According to DFT-r2SCAN, orthorhombic Cs₂LiLa(BO₃)₂ (No. 57) has a rms displacement at 298 K (La, a) of 0.079 Å, a rms displacement at 298 K (La, b) of 0.088 Å, a rms displacement at 298 K (La, c) of 0.086 Å, a rms displacement at 298 K (B, a) of 0.098 Å, a rms displacement at 298 K (B, b) of 0.100 Å and a rms displacement at 298 K (B, c) of 0.096 Å.

At the r2SCAN+rVV10 level, tetragonal MgMnSe₂ (No. 115) shows a rms displacement at 298 K (Mg, c) of 0.129 Å, a rms displacement at 298 K (Mg, perpendicular to c) of 0.127 Å, a rms displacement at 298 K (Mn, c) of 0.125 Å, a rms displacement at 298 K (Mn, perpendicular to c) of 0.127 Å, a rms displacement at 298 K (Se, c) of 0.119 Å and a rms displacement at 298 K (Se, perpendicular to c) of 0.118 Å.

At the DFT-r2SCAN level, orthorhombic NaCaAsO₄ (No. 62) shows a rms displacement at 298 K (Na, a) of 0.130 Å, a rms displacement at 298 K (Na, b) of 0.113 Å, a rms displacement at 298 K (Na, c) of 0.106 Å, a rms displacement at 298 K (Ca, a) of 0.081 Å, a rms displacement at 298 K (Ca, b) of 0.084 Å and a rms displacement at 298 K (Ca, c) of 0.089 Å.

At the DFT-r2SCAN level, AgAlGe2O6 (C2/c) shows a rms displacement at 298 K (Ge, a) of 0.084 Å, a rms displacement at 298 K (Ge, b) of 0.093 Å, a rms displacement at 298 K (Ge, c) of 0.084 Å, a rms displacement at 298 K (O, a) of 0.115 Å, a rms displacement at 298 K (O, b) of 0.122 Å and a rms displacement at 298 K (O, c) of 0.113 Å.

At the r2SCAN+rVV10 level, orthorhombic ErSCl (No. 59) shows a rms displacement at 298 K (Er, a) of 0.088 Å, a rms displacement at 298 K (Er, b) of 0.085 Å, a rms displacement at 298 K (Er, c) of 0.125 Å, a rms displacement at 298 K (S, a) of 0.100 Å, a rms displacement at 298 K (S, b) of 0.077 Å and a rms displacement at 298 K (S, c) of 0.120 Å.

According to r2SCAN+rVV10, monoclinic KLaSiSe₄ (No. 4) has a rms displacement at 298 K (K, a) of 0.184 Å, a rms displacement at 298 K (K, b) of 0.191 Å, a rms displacement at 298 K (K, c) of 0.136 Å, a rms displacement at 298 K (La, a) of 0.111 Å, a rms displacement at 298 K (La, b) of 0.127 Å and a rms displacement at 298 K (La, c) of 0.116 Å.

At the r2SCAN+rVV10 level, Ba5SrTe6 (C2/m) shows a rms displacement at 298 K (Te, a) of 0.115 Å, a rms displacement at 298 K (Te, b) of 0.115 Å and a rms displacement at 298 K (Te, c) of 0.115 Å.

At the DFT-r2SCAN level, ZrTi2Ga4 (I4/mmm) shows a rms displacement at 298 K (Zr, c) of 0.091 Å, a rms displacement at 298 K (Zr, perpendicular to c) of 0.071 Å, a rms displacement at 298 K (Ti, c) of 0.064 Å, a rms displacement at 298 K (Ti, perpendicular to c) of 0.072 Å, a rms displacement at 298 K (Ga, c) of 0.103 Å and a rms displacement at 298 K (Ga, perpendicular to c) of 0.071 Å.

At the DFT-r2SCAN level, marcasite FeTe₂ shows a rms displacement at 298 K (Fe, a) of 0.061 Å, a rms displacement at 298 K (Fe, b) of 0.060 Å, a rms displacement at 298 K (Fe, c) of 0.063 Å, a rms displacement at 298 K (Te, a) of 0.063 Å, a rms displacement at 298 K (Te, b) of 0.062 Å and a rms displacement at 298 K (Te, c) of 0.065 Å.

According to DFT-r2SCAN, orthorhombic CaAl₂SiN₄ (No. 31) has a rms displacement at 298 K (Ca, a) of 0.065 Å, a rms displacement at 298 K (Ca, b) of 0.079 Å, a rms displacement at 298 K (Ca, c) of 0.073 Å, a rms displacement at 298 K (Al, a) of 0.061 Å, a rms displacement at 298 K (Al, b) of 0.060 Å and a rms displacement at 298 K (Al, c) of 0.058 Å.

According to DFT-r2SCAN, Lu2WO6 (P2/c) has a rms displacement at 298 K (Lu, a) of 0.065 Å, a rms displacement at 298 K (Lu, b) of 0.062 Å, a rms displacement at 298 K (Lu, c) of 0.062 Å, a rms displacement at 298 K (W, a) of 0.055 Å, a rms displacement at 298 K (W, b) of 0.050 Å and a rms displacement at 298 K (W, c) of 0.052 Å.

At the DFT-r2SCAN level, monoclinic SrCaLaBiO₆ (No. 7) shows a rms displacement at 298 K (La, a) of 0.080 Å, a rms displacement at 298 K (La, b) of 0.076 Å, a rms displacement at 298 K (La, c) of 0.080 Å, a rms displacement at 298 K (Bi, a) of 0.061 Å, a rms displacement at 298 K (Bi, b) of 0.059 Å and a rms displacement at 298 K (Bi, c) of 0.060 Å.

According to DFT-r2SCAN, MnTa4S8 (P63/mmc) has a rms displacement at 298 K (Mn, c) of 0.077 Å, a rms displacement at 298 K (Mn, perpendicular to c) of 0.097 Å, a rms displacement at 298 K (Ta, c) of 0.073 Å, a rms displacement at 298 K (Ta, perpendicular to c) of 0.062 Å, a rms displacement at 298 K (S, c) of 0.077 Å and a rms displacement at 298 K (S, perpendicular to c) of 0.072 Å.

At the DFT-r2SCAN level, rhombohedral Ac₆OsO₁₂ (No. 148) shows a rms displacement at 298 K (Ac, c) of 0.072 Å, a rms displacement at 298 K (Ac, perpendicular to c) of 0.075 Å, a rms displacement at 298 K (Os, c) of 0.061 Å, a rms displacement at 298 K (Os, perpendicular to c) of 0.065 Å, a rms displacement at 298 K (O, c) of 0.091 Å and a rms displacement at 298 K (O, perpendicular to c) of 0.094 Å.

According to DFT-r2SCAN, trigonal SrAl₂Si₂O₈ (No. 165) has a rms displacement at 298 K (O, c) of 0.089 Å and a rms displacement at 298 K (O, perpendicular to c) of 0.094 Å.

At the r2SCAN+rVV10 level, orthorhombic Sr₂MgBi₂ (No. 36) shows a rms displacement at 298 K (Bi, a) of 0.097 Å, a rms displacement at 298 K (Bi, b) of 0.114 Å and a rms displacement at 298 K (Bi, c) of 0.145 Å.